First-principles data

Pr<sub>3</sub>Si<sub>2</sub>O<sub>7</sub>Cl<sub>3</sub> in P2<sub>1</sub>, monoclinic was studied in HSE (remark: 4f levels left out), where its computed band-gap energy equals 6.34 eV.

Within r2SCAN+U, Sr<sub>12</sub>Ti<sub>8</sub>O<sub>27</sub> (strontium titanium oxide) in P-1, triclinic is found to have a minimum titanium–oxygen bond distance d<sub>min</sub> of 1.81 Å and a minimum strontium–oxygen bond distance d<sub>min</sub> of 2.46 Å.

Within r²SCAN, Ga5O7(OH) in P63mc is found to have an elastic tensor component C<sub>11</sub> of 362 GPa, an elastic tensor component C<sub>12</sub> of 158 GPa, an elastic tensor component C<sub>13</sub> of 107 GPa, an elastic tensor component C<sub>33</sub> of 300 GPa and an elastic tensor component C<sub>44</sub> of 55.4 GPa.

Within r²SCAN, intermetallic Mo<sub>2</sub>NiRh in Pmmn, orthorhombic is found to have an unscreened Drude plasma energy of 5.18 eV, a lowest principal unscreened plasma frequency of 4.47 eV, a lowest plasmon excitation energy of 10.97 eV, a solar absorptance of an opaque sample of 34 %, a VLT (10 nm film) of 11 % and a hyperbolic spectral bandwidth Δ(ħω) of 0.00 eV.